When F loss from adsorbed CH3F to give CH3* and F* on β-Mo2N(001) with Mo/N termination is calculated with rev-vdW-DF2, the C-F distance in the transition state (breaking bond) is 1.56 Å, the magnitude of the transition state's imaginary frequency (rigid slab) is 475 cm-1, the net Bader charge on the adsorbate in the transition state is -0.36 e and the zero-point correction to the forward barrier is -0.12 eV.